DFT results

compound	symmetry	functional	remark	energy of mixing from RuCo2 and RuIr2 in the Immm structure [meV/atom]
Ru4CoIr7	C2	r2SCAN+rVV10	doubtful: it includes the strain energy of another functional's geometry	2.957